First-principles data

## modified-fluorite ruthenium dioxide, Bi-on-Ru substitution (BiRu), substituted fraction x = 1/8
PBEsol results
density of states N(E) averaged over approximately EF ± 0.4 eV: 0.579 states/eV per atom

## BaTiV2O8 (110) surface in C2/m, monoclinic, film thickness 4.7 Å
PBEsol results
mean nearest-neighbour (NN) spacing: 1.801 Å
film thickness (nucleus to nucleus): 3.144 Å
minimum interatomic distance: 1.643 Å

## HfTiBr6 in P-31m, neutral H interstitial, 24-atom cell, from the pure elements
LDA results
remark: doubtful: it includes the strain energy of another functional's geometry
formation energy E_f: 0.29 eV

## GdNbO4 in C2/c, Ir substituting for Nb, 1 in 4
HSE06 results
theoretical E_gap (HOMO-LUMO): 1.571 eV
total spin moment per cell: 30 Bohr magnetons
maximum spin magnetic moment on a single atom: 6.944 Bohr magnetons

## Sn4GeSSe9 in P1, neutral S interstitial, 30-atom cell
rVV10 results
remark: doubtful
total spin moment per cell: 0.333 Bohr magnetons
maximum spin magnetic moment on a single atom: 0.070 Bohr magnetons

## Au2Ag3 in Immm, (001) surface, 14.3 Å film
v2-sregTM results
density of states N(E) averaged over approximately EF ± 0.2 eV: 0.274 states/eV per atom

## MgTl2SiTe4 (100) surface in I-42m, tetragonal, film thickness 8.3 Å
HISS results
ionisation energy: 6.16 eV

## TaAu5 in P4/mmm, tetragonal, neutral missing Au atom (VAu) (site 3 of 3), simulation box of 24 atoms
r²SCAN+SOC results
density of states N(E) averaged over approximately EF ± 0.4 eV: 0.472 states/eV per atom